First-principles data

## C6 Ca2 Na1 S2 (space group R3m, No. 160)
DFT-PBEsol results
net magnetization: 0.00 Bohr magnetons per atom

## Ca2Zr2N3 (space group R-3m)
optB86b-vdW results
net magnetization: 0.00 Bohr magnetons per atom

## Ni1 O6 Ta1 V1 (space group C2/m, No. 12)
DFT (r2SCAN) results
net magnetization: 0.00 Bohr magnetons per atom

## O8 Sn3 Zr1 (space group P2, No. 3)
DFT (r2SCAN) results
net magnetization: 0.00 Bohr magnetons per atom

## Ga1 K4 Na1 O14 V4 (space group P-4, No. 81)
r2SCAN+U results
net magnetization: 0.00 Bohr magnetons per atom

## Zn4As8O7 (space group P3)
r2SCAN+rVV10 results
net magnetization: 0.00 Bohr magnetons per atom

## Co1 Si3 Sr1 (space group I4mm, No. 107)
DFT (r2SCAN) results
net magnetization: 0.00 Bohr magnetons per atom

## Sn3Te2Se (space group P3m1)
r2SCAN+rVV10 results
net magnetization: 0.00 Bohr magnetons per atom

## O4 V1 W1 (space group Pc, No. 7)
r2SCAN+U+rVV10 results
net magnetization: 0.50 Bohr magnetons per atom

## Cu2O (space group Pn-3m)
r2SCAN+U results
net magnetization: 0.00 Bohr magnetons per atom

## Ca1 Mg2 Rh1 (space group Pnma, No. 62)
DFT (r2SCAN) results
net magnetization: 0.00 Bohr magnetons per atom

## orthorhombic magnesium germanium nitride (space group Pna21, No. 33)
DFT (r2SCAN) results
net magnetization: 0.00 Bohr magnetons per atom

## Bi6 O12 W1 (space group R-3, No. 148)
DFT (r2SCAN) results
net magnetization: 0.00 Bohr magnetons per atom

## Sb2 Sn5 (space group R-3m, No. 166)
rev-vdW-DF2 results
net magnetization: 0.00 Bohr magnetons per atom

## As1 Sc3 Se1 (space group P21/m, No. 11)
DFT (r2SCAN) results
net magnetization: 0.00 Bohr magnetons per atom

## Ca1 P3 Th3 (space group Pm-3m, No. 221)
DFT (r2SCAN) results
net magnetization: 0.00 Bohr magnetons per atom